How well do first-principles methods describe Dy3CuSnSe7 (P63)?

### Density
| source | value | notes |
|---|---|---|
| r²SCAN+rVV10 | 7.11 g/cm³ | calculated |
| r²SCAN | 6.97 g/cm³ | calculated |
| experiment | 7.1505 g/cm³ | hexagonal, calculated from lattice parameters |